DFT results

Q: What does r2SCAN give for interstitial Sc (Sc(i)) in indium molybdenum oxide In2Mo3O12 (Pbcn) (remark: with one In atom pushed out of its site)?
A: The ΔV on adding one Sc atom is 11.9 Å³.